Calculated properties

Within r²SCAN+rVV10, initially unpassivated gold (111) surface with oxygen adsorbed to an areal density of 13.7 atoms/nm² (lateral cell area of 0.87 nm²) (remark: a rebuilt layer, which a real surface needn't reach; from a provisional projection) is found to have a mean O-Au ICOHP (added O bonded to 3 Au) of -2.76 eV and a mean O-Au bond order ICOBI (added O bonded to 3 Au) of 0.39.